First-principles data

At the r2SCAN+rVV10 level, the (1 1 0) surface plane of KInTe2 (I4/mcm, No. 140) (remark: may be polar) shows a surface energy of 0.76 J/m².
At the r2SCAN level, FeCo4 (I4/m, No. 87) shows a shear modulus of 71 GPa and a Young's modulus of 192 GPa.